formula, space group, system, expt., theory, remark, result
Ag-Rh-Co-Al compound AgRh2CoAl4, R-3m, -, -, HSE06 hybrid DFT, -, density of states within about 0.2 eV of the Fermi level 0.361 states/eV per atom
Sn2BiScSe2S3, Cm, (001) plane strained biaxially by +2.4%, -, PET-OMat-S (machine-learned potential), -, "energy relative to the unstrained cell 8.160 meV/atom; mean in-plane stress, positive in tension 1.887 GPa"
Cr2SnC (chromium tin carbide), R3m, -, -, r2SCAN meta-GGA, -, net moment 1.2 μB per atom
simple hexagonal silicon, -, "input structure: Cmcm, No. 63", Si (Fd-3m): refractive index = 3.4 (rounded), r²SCAN+D4, -, refractive index at 193 nm 0.548; extinction coefficient at 193 nm 2.886
ordered Ga0.5Al0.5Sb0.5As0.5, Pmm2, -, -, TASK, -, median energy of the optical transitions 4.713 eV
BaEuCu2Se2F2, P4mm, (001) plane strained biaxially by +1%, -, HSE06 hybrid DFT, -, largest spin moment on one atom 6.718 μB
Zr-Au-In compound Zr3Au2In, P4/mmm, -, -, r2SCAN meta-GGA, -, volume 20 Å³ per atom
Pd3Ge (palladium germanide), I4/mcm, under 9 GPa, -, DFT (PBEsol), "doubtful: the average over energy may be far from the value at the Fermi level itself, and can even change the other way", density of states within about 0.4 eV of the Fermi level 0.313 states/eV per atom
Ir2CoPdSi2 (iridium cobalt palladium silicide), P3m1, -, -, HSE06 hybrid DFT, -, density of states within about 0.4 eV of the Fermi level 0.297 states/eV per atom; spin polarisation near the Fermi level -9.49 %; largest spin moment on one atom 2.177 μB
ordered In0.375Al0.625P0.125As0.875, Pm, -, -, MACE-MPA-0 (machine-learned potential), -, volume 25 Å³ per atom
TlSbF8, Amm2, -, -, DFT-LDA, doubtful: it relaxed to a cell whose proportions differ from the given one's by over 8%, energy of formation -2.2 eV per atom
PNO2F6, C2/m, -, -, BLYP+D3(BJ), doubtful, hole mass (harmonic mean over directions) 7.468 m_e
InAl3As4, Pmmm, -, -, MACE-MPA-0 (machine-learned potential), -, volume 20 Å³ per atom
LaCsSe2, R-3m, -, -, AM05+U, -, hole mass (harmonic mean over directions) 0.629 m_e
Sc2TiInO6 (scandium titanium indium oxide), R3, -, -, r2SCAN meta-GGA, -, lattice constant a 5.335 Å; lattice constant c 14.34 Å; density 4.912 g/cm³; mean distance to the nearest neighbour 2.055 Å; shortest distance from Sc to its first shell of neighbours 2.071 Å; longest distance from Sc to its first shell of neighbours 2.208 Å
Sr2ZnPBi, Cmc21, under 4 GPa, -, DFT (PBEsol), -, reflectance at 589 nm 45.27 %; refractive index at 589 nm 4.652; extinction coefficient at 589 nm 1.433; refractive index at 193 nm 1.235; extinction coefficient at 193 nm 1.948